{"formula": "a-InZnO (In:Zn = 2:1)", "case": "In atom (bonded to 5 O; 3.09 Å from the defect) at an O vacancy holding one H (charge +1; as H on metal; the missing O was bonded to 3 In; nearest metals In at 2.0 Å, In at 2.3 Å, In at 2.4 Å, In at 3.1 Å and In at 3.2 Å)", "xc": "LAK on r²SCAN geometries", "remark": "such values missed their lab check, which had only other elements; a learned potential made the glass; the structure isn't a minimum in HSE06", "quadrupole coupling C_Q of ¹¹⁵In [MHz]": 128}